* 1T-titanium disulphide, uniaxially strained by +2% along [112̄0]: r2SCAN+D3(BJ) energy relative to the unstrained cell 3.396 meV/atom, uniaxial stress, positive in tension 2.835 GPa